{"formula": "Ba5Se3STe", "sg": "Cm, monoclinic", "xc": "PET-OMAD-S (machine-learned potential)", "bulk modulus K [GPa]": 37}
{"formula": "SnGeSi10", "sg": "Pmm2, orthorhombic", "xc": "TPSSh", "calculated widest band gap in the vicinity of the Fermi level [eV]": 0.776, "calculated gap between the highest occupied and lowest unoccupied levels [eV]": 0.776}
{"formula": "VInCsCl6", "sg": "P312, trigonal", "case": "(11-20) face, 6.5 Å film", "xc": "DFT-LDA", "remark": "not the ground state", "ionization potential [eV]": 4.71}
{"formula": "RhMg2Si", "sg": "P6_3/mmc, hexagonal", "xc": "DFT (r2SCAN)", "V/N [A^3/atom]": 16.7}
{"formula": "Ba2IrPdIn4", "sg": "Amm2", "case": "(010) surface, 11.3 Å film", "xc": "hybrid DFT (HSE06)", "average DOS within approximately ±0.2 eV of the Fermi level [states/eV per atom]": 0.496}
{"formula": "AgAuPdSc", "sg": "I-4m2, tetragonal", "case": "(1 0 0) face, 4.0 Å film", "xc": "hybrid DFT (HSE06)", "calculated band-gap energy [eV]": 0.00}
{"formula": "ZrTeHI", "case": "Se on the Te site (SeTe) in a sheet, 1 in 9", "xc": "HSEsol", "remark": "doubtful", "ionization potential [eV]": 4.85}
{"formula": "Ru2MnAs", "sg": "Fm-3m, cubic", "case": "Au on the Ru site (AuRu), 1 in 16", "xc": "DFT (PBEsol)", "a-axis length [Å]": 5.991, "mean dopant-site bond length (CN = 8) [Å]": 2.636, "relative change in volume per atom [%]": 1.648}